{"compound": "LiSrAs", "space_group": "Pnma", "method": "DD-r²SCANH with spin-orbit coupling", "excess of the least direct gap over the band gap by DD-r2SCANH [eV]": 0.00}
{"compound": "alpha-NaAlO2", "space_group": "R-3m", "method": "DFT (PBEsol)", "density [g/cm³]": 3.59, "measured": "density 3.61 g/cm³ (α-NaFeO2 type, high-pressure form, synthesised at 110 kbar and 900 C)"}
{"compound": "LiFeI4", "space_group": "P-42c", "method": "r²SCAN+U", "net magnetic moment [μB per atom]": 0.0}
{"compound": "HfSnO4", "space_group": "Pnc2", "method": "HSE06 hybrid DFT", "volume [Å³ per atom]": 12}
{"compound": "Mn2(CO3)(SeO3)", "space_group": "Pc", "method": "r²SCAN+U", "net magnetic moment [μB per atom]": 0.0}
{"compound": "AlO(OH)", "space_group": "Pmn21", "method": "r²SCAN+rVV10", "theoretical least direct gap [eV]": 6.90}
{"compound": "RbK4IO6", "space_group": "Cm", "method": "r2SCAN meta-GGA", "formation energy [eV per atom]": -1.4}
{"compound": "AgMnCl4", "space_group": "Fdd2", "method": "r²SCAN+U", "largest atomic moment [μB]": 4.35, "magnetisation [T]": 0.34, "size of the spin polarisation at Fermi level [%]": 96, "lead of parallel spins over the best other order [meV per magnetic atom]": 7}
{"compound": "LaNi2Ge", "space_group": "P63/mmc", "method": "r2SCAN meta-GGA", "density [g/cm³]": 7.56, "energy above competing phases [meV/atom]": 34, "cohesive energy [eV/atom]": 4.84, "states at Fermi level [per eV per atom]": 0.63}
{"compound": "MnFeBr4", "space_group": "P21212", "method": "r²SCAN+U+rVV10", "formation energy [eV per atom]": -1.0}
{"compound": "CsCl-type SmHg", "method": "DFT (PBE)", "remark": "4f moments left out", "largest atomic moment [μB]": 0.17, "magnetisation [T]": 0.08, "size of the spin polarisation at Fermi level [%]": 50, "lead of parallel spins over the best other order [meV per magnetic atom]": 10}
{"compound": "Ni2Ga", "space_group": "P63/mmc", "method": "r2SCAN meta-GGA", "net magnetic moment [μB per atom]": 0.0}
{"compound": "WRe2Ni2Os", "space_group": "P21/m", "method": "r2SCAN meta-GGA", "density [g/cm³]": 17.76, "cohesive energy [eV/atom]": 6.70, "states at Fermi level [per eV per atom]": 0.787}
{"compound": "LiCr2F6", "space_group": "Cccm", "method": "the learned potential PET-OMATPES, at its own relaxed structure and not DFT's", "volume in a learned potential, at its own relaxed structure [Å³ per atom]": 12.67, "formation energy in a learned potential, at its own relaxed structures [eV per atom]": -2.941, "energy above rivals in a learned potential, at its own relaxed structures [meV per atom]": 120}
{"compound": "Fe3AsH", "space_group": "R-3m", "method": "r2SCAN meta-GGA", "net magnetic moment [μB per atom]": 0.1}
{"compound": "BaSrAsI", "space_group": "R3m", "system": "gap: G0W0, wavelength: 450, thickness: 500", "method": "an independent-particle absorption spectrum (r²SCAN, shifted to G0W0's gap)", "theoretical height of the onset of absorption above the band gap [eV]": 0.06, "refractive index at 450 nm": 2.80, "birefringence at 450 nm": 0.069}
{"compound": "Ca2PBr", "space_group": "R-3m", "method": "r²SCAN+rVV10", "net magnetic moment [μB per atom]": 0.0}
{"compound": "LuSBr", "space_group": "Pmmn", "method": "r²SCAN+rVV10", "volume [Å³ per atom]": 28}
{"compound": "KOsO4", "space_group": "I41/a", "method": "r2SCAN meta-GGA", "formation energy [eV per atom]": -1.4}
{"compound": "Nb3N", "space_group": "R-3c", "method": "r2SCAN meta-GGA", "theoretical band gap [eV]": 0.0}
{"compound": "Hf2Ni", "space_group": "Fddd", "method": "DFT (PBE)", "net magnetic moment [μB per atom]": 0.0}
{"compound": "Sr3WO6", "space_group": "P21/c", "method": "HSE06 hybrid DFT", "theoretical band gap [eV]": 4.5}
{"compound": "KLi2NbO4", "space_group": "Ama2", "method": "r2SCAN meta-GGA", "theoretical band gap [eV]": 5.1}
{"compound": "CrH(NH2)2", "space_group": "C2/c", "method": "r²SCAN+rVV10", "formation energy [eV per atom]": -0.4}